Simulation summary

| formula | symmetry | case | method | density of states within about 0.4 eV of the Fermi level [states/eV per atom] |
|---|---|---|---|---|
| Zr<sub>3</sub>W<sub>2</sub>Si<sub>3</sub> | P6<sub>3</sub>/mcm | neutral Zr<sub>W</sub>, supercell of 32 atoms | PBEsol | 0.546 |